DFT results

1. adsorbed Al(CH$_3$)$_2$ClF on Al-terminated Al$_3$Ta(110): r²SCAN+rVV10//rev-vdW-DF2 (remark: the same calculation in rev-vdW-DF2 missed its lab check) ΔE$_{form}$, energy zero set by solid Al and CH$_4$, HCl, HF and H$_2$ gases -3.39 eV
2. N atom adsorbed on the Al-terminated RuAl(100) surface: optB88-vdW//rev-vdW-DF2 (remark: the same calculation in rev-vdW-DF2 missed its lab check) energy of formation from NH$_3$(g) and H$_2$(g) 0.11 eV
3. oxygen interstitial defect in amorphous In-Ga-Zn oxide of metal composition In:Ga:Zn = 10:1:1, site mean, E$_F$ set to the CBM, μ = ½E(O$_2$): HISS (remark: a learned potential made the glass; not checked against measurements, and a related check on crystals missed) ΔE$_f$ (charge 0) 0.82 eV, ΔE$_f$ (charge -2) -1.19 eV
4. Ti(C$_2$H$_5$)Cl$_3$/γ-TiAl(110) (Al-terminated): r²SCAN+rVV10//rev-vdW-DF2 (remark: the same calculation in rev-vdW-DF2 missed its lab check; the slab's lower magnetic state isn't used) ΔE$_{form}$ (ref. Ti(s), CH$_4$(g), HCl(g), H$_2$(g)) -4.84 eV